[PBE] SrPt (P6_3/mmc, hexagonal): formation enthalpy = -0.8 eV per atom